Computed values

## K2CaFeF7 [Imma, no. 74]
PBE+U results
lattice parameter a: 7.950 Å
lattice parameter b: 11.21 Å
unit-cell parameter c: 8.301 Å

## SbAlNP [R3m, no. 160], on the lattice of GaAlNP
PBE results
density of states within about 0.2 eV of the Fermi energy: 0.398 states/eV per atom
mean magnitude of the group velocity on the Fermi surface: 5.182 10⁵ m/s

## ordered W0.5Mo0.5N [P-3m1, no. 164]
revTPSS results
remark: doubtful: it includes the strain energy of another functional's geometry
formation energy: -0.3 eV/atom

## BaSrZr2O6 [Amm2, no. 38]
PBE0@PBE results
computed energy gap: 5.8 eV

## Pb3Zr2SnO9 [Amm2, no. 38]
PBE+U results
average volume per atom: 15 A^3/atom

## Au2CuSn3 [P6_3/mmc, no. 194]
MACE-MPA-0 (machine-learned potential) results
formation energy: -0.1 eV/atom

## Fe3Co2Pd2 [R3m, no. 160], -3.6% uniaxial strain along [0001]
LDA results
mean transverse normal strain: 1.449 %

## Ag3SI (silver sulfoiodide) [R3, no. 146]
PET-MAD-S 1.6 (machine-learned potential) results
bulk modulus B_0: 41 GPa